Q: What does r²SCAN+rVV10 give for layered perovskite Sr$_{2}$MoO$_{4}$ (space group I4/mmm, #139)?
A: The maximum magnetic moment on an individual atom is 0.84 μ_B, the saturation magnetisation μ_0M_s is 0.00 T, the abs(P(E$_{F}$)) is 0.00 % and the energetic preference for ferromagnetism over the lowest-lying alternative ordering is -73 meV per magnetic atom.

Q: What does r²SCAN+rVV10 give for tetragonal BiCuTiO$_{4}$ (space group P4mm, #99)?
A: The crystal density is 5.95 g/cc, the decomposition energy ΔE$_{d}$ (compound minus competing phases) is 160 meV per atom and the cohesive energy is 5.20 eV atom⁻¹.